[r²SCAN] NaTa3N5 in Cmcm, no. 63, (0 4 3) slab: work function φ = 3.16 eV
[r²SCAN] Li6Sr5 in Cmmm, no. 65, (0 8 1) slab: work function φ = 2.73 eV
[r²SCAN] ScGeO in P4/nmm, (102) surface: work function φ = 3.88 eV
[r²SCAN] Nb5SiB2 T2 phase, (3 1 0) slab: work function φ = 4.19 eV
[r²SCAN] Sc6SiS5 in C2/m, no. 12, (1 0 -1) slab: work function φ = 2.99 eV
[r²SCAN] Gd3AlO in P4/mbm, no. 127, (2 1 0) slab: work function φ = 3.23 eV
[r²SCAN] Ti3Ni4Al2 in P-3m1, (11-20) surface, no spin: work function φ = 4.29 eV
[r2SCAN+rVV10] Sc3SbO in Pm-3m, no. 221, (3 1 0) slab: work function φ = 3.33 eV
[r²SCAN] Hf3ZnSi3 in C2/m, no. 12, (1 0 0) slab: work function φ = 4.14 eV
[r2SCAN+rVV10] AgPd3S4 in P4_2/m, no. 84, (1 1 0) slab: work function φ = 5.71 eV
[r²SCAN] Pt2Ge in I4/mmm, no. 139, (1 1 4) slab: work function φ = 5.06 eV
[r²SCAN] GdPt3 in Pm-3m, no. 221, (1 1 0) slab: work function φ = 4.19 eV
[r²SCAN] CaCo2Ge2 in I4/mmm, no. 139, (1 0 5) slab: work function φ = 3.45 eV
[r²SCAN] Ru3Si7 in Im-3m, (321) surface: work function φ = 4.62 eV
[r2SCAN+rVV10] SrIr2In2 in I4/mmm, no. 139, (1 0 2) slab: work function φ = 3.56 eV
[r²SCAN] Hf2TiN in P6_3/mmc, no. 194, (10-12) slab: work function φ = 3.85 eV